First-principles data

compound & symmetry & method & result \\
\hline
RbNaCrO4 & P31c & r²SCAN & net spin moment 0.00 μB/atom \\
Y3Ga5O12 & Ia-3d & r²SCANh & heat of formation -2.85 eV/atom \\
Ge3Te4 & R-3m & r²SCAN & room-temperature resistivity 70.2 uOhm cm \\
Ag2ZnIn2S5 & C2221 & HSE06 & theoretical band gap 1.73 eV \\